| Crystal | Space group | System | experiment | Theory | Remark | Result |
|---|---|---|---|---|---|---|
| gallium monoarsenide (GaAs) | - | -1% biaxial strain in the (001) plane | unstrained GaAs (zincblende, F-43m): hole mass 0.45 m_e | PBEsol | - | directionally averaged hole effective mass (harmonic mean) 0.065 m_0; energy difference ΔE with respect to the unstrained lattice 1.659 meV per atom; half-trace of the in-plane stress tensor (compression negative) -1.164 GPa |
| Al₄CuPt₃ | #146 | - | - | vdW-DF2 | - | volume 16 Å³ per atom |
| Zn₂CdMgS₄ | #156 | -2% biaxial strain in the (0001) plane | - | r2SCAN | - | volume 21 Å³ per atom |
| SnGeSi₂O₈ | #35 | - | - | LDA (VWN) | - | directionally averaged hole effective mass (harmonic mean) 1.373 m_0 |
| Sc2FeO3S | P-6m2 | - | - | PBE | - | largest on-site spin moment 3.630 μB |
| Sb₂FeGaO₆ | #146 | -3% biaxial strain in the (0001) plane | - | r2SCAN | - | net spin moment 0.5 Bohr magnetons per atom |
| AlBN₂ | #156 | +3% biaxial strain in the (0001) plane | - | PBEsol | - | low-frequency dielectric constant 12 |
| Sn₂SrAs₂ | #166 | +1.6% biaxial strain in the (0001) plane | - | r2SCAN | - | lowest optical phonon frequency at Γ (imaginary shown as negative) 58.08 cm^-1 |
| HfZrSe3Te | P3m1 | - | - | r²SCAN+D3(BJ) | - | volume 27 Å³ per atom |
| Zn₄Mn | #229 | - | - | PW91 | not the ground state | largest on-site spin moment 2.676 μB |
| SnGeSeTe | #160 | +1% biaxial strain in the (11-20) plane, other dimensions held | - | PBE | - | mean distance to the closest neighbouring atom 2.868 Å; shortest center-to-vertex distance in the Se coordination polyhedron 2.865 Å; maximum distance from Se to its first-shell neighbors 3.172 Å |
| LaYSc2O6 | P-3m1 | - | - | LDA | - | volume 14 Å³ per atom |